The Sn–W complex (Sn(Hf)–W(Hf)) in monoclinic HfO2 (P21/c) (charge 0, spin 1, about C1 symmetry, nucleus: Hf with 7 O at 2.05 to 2.25 Å, 3.42 Å from the atom with the most spin) was studied in HSE06 hybrid DFT (remark: hardly checked against measurements for such a metal; the isotropic part lacks core polarization), where its smallest-magnitude principal value of the ¹⁷⁷Hf hyperfine tensor equals 7.56 MHz, its ¹⁷⁷Hf principal hyperfine coupling constant (middle by magnitude) equals 8.06 MHz and its principal component of A(¹⁷⁷Hf) with the largest absolute value equals 8.66 MHz.